Simulation summary

## MnMoNbTa (space group F-43m), (110) slab, film thickness 4.4 Å
DFT-PBEsol results
remark: doubtful
density of states within about 0.2 eV of the Fermi energy: 1.269 states/eV per atom